According to r²SCAN, trigonal SrSiTeO6 in P312 (absolute temperature 300 K) has a lattice thermal conductivity (κl) along [100] of 13 W m⁻¹ K⁻¹, a κL along b of 13 W m⁻¹ K⁻¹ and a phonon thermal conductivity parallel to c of 6.3 W m⁻¹ K⁻¹. At the r²SCAN level, cubic Ni7Zn6Ge2 (nickel zinc germanide) in Fd-3m shows a phonon cutoff frequency of 276 cm⁻¹, an average phonon frequency of 173 cm⁻¹, a first-moment Debye temperature of 332 K, a largest phonon DOS gap of 0 cm⁻¹, an energy of zero-point lattice vibrations of 32.2 meV/atom and a cV(298 K) of 0.370 J/g·K. At the HSE06 + SOC level, tetragonal BeZnSn2As4 (beryllium zinc tin arsenide) in I-42m shows an intrinsic Seebeck coefficient along the a axis at 600 K of -315 uV/K, an intrinsic Seebeck coefficient along the a axis at 900 K of -251 uV/K, an undoped c-axis Seebeck coefficient at 600 K of -359 uV/K and an undoped c-axis Seebeck coefficient at 900 K of -242 uV/K. According to r²SCAN, MgHgS2 in P3m1 (at 300 K) has a lattice thermal conductivity κL of an individual 100 nm crystallite along the a axis of 3.5 W m⁻¹ K⁻¹, an intragranular κ_lat along the b axis (grain size 100 nm) of 3.5 W m⁻¹ K⁻¹ and a lattice thermal conductivity along the c axis within a single 100 nm grain of 0.94 W m⁻¹ K⁻¹. At the r²SCAN level, trigonal MnFeGe (manganese iron germanide) in P-3m1 (remark: without LO-TO splitting) shows an ω_max(Γ) of 277 cm⁻¹. According to r2SCAN+rVV10, monoclinic PtGe2Te2S2 in C2/m (absolute temperature 600 K) has a median mean free path Λ of thermal energy carriers of 38 nm, a median vg of heat-carrying phonons of 2.0 km s⁻¹ and a median lifetime of heat-carrying phonons of 18 ps. According to r²SCAN, MgSiF6 in R-3 (remark: without LO-TO splitting) has an ω_max(Γ) of 728 cm⁻¹. According to HSE06, holes in Tb2Ti2O7 in Fd-3m has a thermopower at 300 K for a doping level of 1e+18 cm⁻³ of 705 uV/K, a thermopower at 300 K for a doping level of 1e+19 cm⁻³ of 507 uV/K, a thermopower at 300 K for a doping level of 1e+20 cm⁻³ of 311 uV/K and a thermopower at 300 K for a doping level of 1e+21 cm⁻³ of 132 uV/K. According to r2SCAN + SOC, p-type transport in monoclinic HfSe3 (hafnium selenide) in P2_1/m (remark: The undoped crystal's own electrons and holes change the coefficient by 10 μV/K or more up to 10¹⁹ per cm³ at 600 K and up to 10²⁰ at 900 K, and the second set's often at heavier doping and lower temperature too. Those values, of which some even have their sign reversed, hang on the gap, and on giving electrons and holes the same relaxation time. r2SCAN usually makes a gap too narrow. HSE06 gives these bands a gap of 0.79 eV) has a thermopower at 600 K for a doping level of 1e+18 cm⁻³ of -134 uV/K, a thermopower at 600 K for a doping level of 1e+19 cm⁻³ of 302 uV/K, a thermopower at 600 K for a doping level of 1e+20 cm⁻³ of 214 uV/K and a thermopower at 600 K for a doping level of 1e+21 cm⁻³ of 77 uV/K. At the r²SCAN level, tetragonal Cr5B3 (chromium boride) in I4/mcm (remark: without LO-TO splitting) shows an ω_max(Γ) of 759 cm⁻¹. According to r²SCAN, Ba3Mo2O9 in R-3c has a 1D u_rms(Ba) at 0 K of 0.040 Å, a 1D u_rms(Mo) at 0 K of 0.038 Å and a 1D u_rms(O) at 0 K of 0.063 Å. At the r2SCAN + SOC level, electrons in GeSb2Te4 in Pbam (remark: The undoped crystal's own electrons and holes change the coefficient by 10 μV/K or more up to 10¹⁸ per cm³ at 300 K, up to 10¹⁹ at 600 K and up to 10²⁰ at 900 K, and the second set's often at heavier doping and lower temperature too. Those values hang on the gap, and on giving electrons and holes the same relaxation time. r2SCAN usually makes a gap too narrow. HSE06 gives these bands a gap of 0.38 eV) shows a maximum S²σ/τ at 300 K for abs(S) ≥ 100 μV/K of 6.7 ×10¹⁰ W/(m K² s) and a maximum S²σ/τ at 600 K for abs(S) ≥ 100 μV/K of 24 ×10¹⁰ W/(m K² s). At the r2SCAN and r2SCAN+rVV10 level, tetragonal Ag2CdI4 in I-42m (remark: signs depend on the cell's orientation) shows an electronic EO coefficient r41^el of 1.91 pm/V and an electronic EO coefficient r63^el of 1.92 pm/V. At the r2SCAN + SOC level, p-type transport in monoclinic In2Sn3S7 (indium tin sulfide) in P2_1/m (remark: The undoped crystal's own electrons and holes change the coefficient by 10 μV/K or more up to 10¹⁸ per cm³ at 600 K and up to 10¹⁹ at 900 K, and the second set's often at heavier doping and lower temperature too. Those values hang on the gap, and on giving electrons and holes the same relaxation time. r2SCAN usually makes a gap too narrow. HSE06 gives these bands a gap of 1.02 eV) shows a thermopower at 900 K for a doping level of 1e+18 cm⁻³ of 15 uV/K, a thermopower at 900 K for a doping level of 1e+19 cm⁻³ of 331 uV/K, a thermopower at 900 K for a doping level of 1e+20 cm⁻³ of 239 uV/K and a thermopower at 900 K for a doping level of 1e+21 cm⁻³ of 88 uV/K. According to r²SCAN, monoclinic Pb2Cu(BO3)2 in P2_1/c (absolute temperature 300 K) has a phonon frequency below which 50% of the heat is carried for a grain size of 100 nm of 39 cm⁻¹ and a phonon frequency below which 90% of the heat is carried for a grain size of 100 nm of 243 cm⁻¹. At the r2SCAN+U level, rhombohedral La7Mo7O30 (lanthanum molybdenum oxide) in R-3 (remark: without LO-TO splitting) shows an ω_max(Γ) of 877 cm⁻¹. At the r²SCAN level, monoclinic SrSnGeO5 in C2/c (absolute temperature 300 K) shows a lattice thermal conductivity of 4.2 W m⁻¹ K⁻¹, a lattice contribution to thermal conductivity in the isotopically pure limit of 4.3 W m⁻¹ K⁻¹, a phonon thermal conductivity for a grain size of 100 nm of 3.1 W m⁻¹ K⁻¹, a phononic thermal diffusivity of 1.8 mm²/s, a ρc_v of 2.32 MJ/(m³ K) and a heat-capacity-weighted relative anharmonic linewidth (% of phonon frequency) of 2.3. At the r2SCAN+rVV10 level, orthorhombic Ba2YScS5 (barium yttrium scandium sulfide) in Cmc2_1 (remark: without LO-TO splitting) shows an ω_max(Γ) of 408 cm⁻¹. At the r2SCAN + SOC level, orthorhombic PdGeS in Pca2_1 (remark: The undoped crystal's own electrons and holes change the coefficient by 10 μV/K or more up to 10¹⁸ per cm³ at 300 K, up to 10¹⁹ at 600 K and up to 10²⁰ at 900 K, and the second set's often at heavier doping and lower temperature too. Those values, of which some even have their sign reversed, hang on the gap, and on giving electrons and holes the same relaxation time. r2SCAN usually makes a gap too narrow. HSE06 gives these bands a gap of 0.46 eV) shows a number density of carriers of each sign without doping at 300 K of 8.2e+16 per cm³, a number density of carriers of each sign without doping at 600 K of 3.6e+18 per cm³ and a number density of carriers of each sign without doping at 900 K of 2e+19 per cm³. At the r²SCAN level, BiCuMo2O8 in P1 (remark: signs depend on the cell's orientation) shows a d21 of 0.1 pC/N, a d22 of 2.6 pC/N, a d23 of -9.4 pC/N, a d24 of -5.4 pC/N, a d25 of -8.8 pC/N and a d26 of -7.3 pC/N. According to r²SCAN, rhombohedral Sr7Zr(BO3)6 in R-3 has a root mean square atomic displacement (Sr, ∥ c, 298 K) of 0.093 Å, an rms vibrational amplitude of strontium in a direction perpendicular to c at 298 K of 0.098 Å, a root mean square atomic displacement (Zr, ∥ c, 298 K) of 0.063 Å, an rms vibrational amplitude of zirconium in a direction perpendicular to c at 298 K of 0.073 Å, a root mean square atomic displacement (B, ∥ c, 298 K) of 0.086 Å and an rms vibrational amplitude of boron in a direction perpendicular to c at 298 K of 0.086 Å. According to HSE06 + SOC, p-type transport in rhombohedral TeSe2 in R-3m has a thermopower at 900 K for a doping level of 1e+18 cm⁻³ of -51 uV/K, a thermopower at 900 K for a doping level of 1e+19 cm⁻³ of 61 uV/K, a thermopower at 900 K for a doping level of 1e+20 cm⁻³ of 323 uV/K and a thermopower at 900 K for a doping level of 1e+21 cm⁻³ of 169 uV/K. According to r²SCAN, orthorhombic BiCuO2 (bismuth copper oxide) in Immm has a frequency ω of the strongest infrared-active mode of 270 cm⁻¹, an IIR of the strongest band of 904 km/mol, a sum of IR intensities of 2465 km/mol and a max. polar LO freq. of 692 cm⁻¹. At the r2SCAN+rVV10 level, orthorhombic BaTm2S4 (barium thulium sulfide) in Pnma (absolute temperature 600 K) shows a lattice thermal conductivity of 2.0 W m⁻¹ K⁻¹, a lattice contribution to thermal conductivity in the isotopically pure limit of 2.0 W m⁻¹ K⁻¹, a phonon thermal conductivity for a grain size of 100 nm of 1.5 W m⁻¹ K⁻¹, a phononic thermal diffusivity of 1.2 mm²/s, a ρc_v of 1.65 MJ/(m³ K) and a heat-capacity-weighted relative anharmonic linewidth (% of phonon frequency) of 3.4.